DFT results

RbZn2Sb2 (Pnma) | DFT (r2SCAN) | incompressibility: 39 GPa
NiSnSe(100) surface (P2_13), ISPIN = 1 | r²SCAN+rVV10 | surface formation energy: 0.9 J/m²
Fe4Co3Ni (Im-3m) | DFT (r2SCAN) | magnetic moment: 2.3 μ_B/atom
yttrium sulfide (Y2S3) (P6_3/m) | DFT (r2SCAN) | incompressibility: 44 GPa
BaPbHf2(BO3)4 (R32) | hybrid DFT (HSE06) | calculated direct band gap: 5.85 eV | bandgap calculated with spin–orbit coupling (SOC): 5.13 eV
CaZr(AsO4)2 (I-4m2) | DFT (r2SCAN) | magnetic moment: 0.0 μ_B/atom
CaGd2ThAs4 (I4/mmm) | DFT (r2SCAN) | magnetic moment: 0.0 μ_B/atom
ZnGaON (P3m1) | DFT (r2SCAN) | incompressibility: 174 GPa
Bi2Zn3O6 (I-43m) | hybrid DFT (HSE06) | calculated VBM–CBM gap: 3.7 eV
CaBi4Ti4O15 (Cmc21) | hybrid DFT (HSE06) | calculated direct band gap: 4.08 eV | bandgap calculated with spin–orbit coupling (SOC): 3.59 eV | mass density: 7.17 g/cm^3 | energy above the convex hull of competing phases: 1 meV/atom [experimental value: band gap = 3.36 eV]
HfSnO4 (Pmmm) | DFT (r2SCAN) | magnetic moment: 0.0 μ_B/atom
sillenite-type Bi12TiO20 | DFT (r2SCAN) | calculated direct band gap: 3.26 eV
InGaHf3N3SeBr (P-3) | r²SCAN+rVV10 | mass density: 8.57 g/cm^3 | energy above the convex hull of competing phases: 42 meV/atom | crystal binding energy relative to isolated atoms: 5.95 eV atom⁻¹ | density of states at the Fermi level: 0.11 per eV per atom
LaAuO2 (R-3m) | DFT (r2SCAN) | volume per atom: 19 Å³/atom
Pb4Ta6O19(310) surface (I23) | DFT (r2SCAN) | surface formation energy: 0.9 J/m²
LiBaN (Pnma), temperature: 300 | hybrid DFT (HSE06) | κL along the highest-κL direction (BTE, HSE06, 300 K): 4.84 W/(m K) | mean lattice contribution to the thermal conductivity at 300 K with all elements monoisotopic (Boltzmann equation, HSE06): 2.81 W/(m K) | proportion of heat-carrying phonon scattering due to 4-phonon interactions at 300 K (Peierls-Boltzmann equation, HSE06 hybrid functional): 8.0 % | HSE06 BTE mean free path Λ50 at 50% thermal conductivity accumulation at 300 K: 10.1 nm | lattice contribution to the a-axis thermal conductivity at 300 K (HSE06 + BTE): 1.85 W/(m K) | phononic thermal conductivity κph parallel to the crystallographic b axis at 300 K from the BTE at the HSE06 level: 4.84 W/(m K)